We ran DFT (r2SCAN) on an O atom (neighbours Ga at 1.80 Å (which has 4 O), Ga at 1.90 Å (5 O), In at 2.04 Å (5 O); 3.96 Å from the defect) at interstitial H (charge -1; as H on metal; nearest metals Ga at 1.7 Å, In at 1.7 Å, Ga at 2.6 Å, In at 2.9 Å and In at 3.4 Å) in amorphous oxide of In and Ga in the atomic ratio 3:1 (remark: such values missed their lab check; a learned potential made the glass; usually not the lowest form at this charge; includes a lasting rearrangement of the glass) and found that its quadrupole coupling C_Q of ¹⁷O is 5.16 MHz and its field-gradient asymmetry η is 0.53. When an O atom (bonded to 2 In, 1 Ga and 1 Zn; 3.28 Å from the defect) at interstitial H (charge -1; as a hydroxyl; nearest metals Zn at 2.5 Å, Zn at 2.6 Å, In at 2.6 Å, In at 2.8 Å and Ga at 2.8 Å) in amorphous In-Ga-Zn-O (In:Ga:Zn = 2:1:1) is calculated with LAK on r²SCAN geometries (remark: such values missed their lab check; a learned potential made the glass; metals trap two of the electrons, and in HSE06 such forms are almost never as stable as charge +1; includes a lasting rearrangement of the glass), the quadrupole coupling C_Q of ¹⁷O is -1.94 MHz. We ran HSE06 on r²SCAN geometries on an O atom (bonded to 1 In and 3 Zn; 2.84 Å from the defect) at interstitial H (charge -1; as H on metal; nearest metals Zn at 1.7 Å, Zn at 1.8 Å, Zn at 2.2 Å, Zn at 2.7 Å and Zn at 2.9 Å) in amorphous In-Ga-Zn-O (In:Ga:Zn = 1:1:4) (remark: such values missed their lab check; a learned potential made the glass; usually not the lowest form at this charge) and found that its quadrupole coupling C_Q of ¹⁷O is -3.65 MHz. We ran DFT (r2SCAN) on an O atom (bonded to 1 In and 2 Ga; 3.46 Å from the defect) at an O vacancy (charge +2; the missing O was bonded to 2 In and 2 Zn; nearest metals In at 2.0 Å, Zn at 2.2 Å, Zn at 2.3 Å, Ga at 3.4 Å and Ga at 3.8 Å) in amorphous InGaZnO4 of low density (5.24 g/cm³) (remark: such values missed their lab check; a learned potential made the glass; includes a lasting rearrangement of the glass) and found that its quadrupole coupling C_Q of ¹⁷O is 6.16 MHz and its field-gradient asymmetry η is 0.14.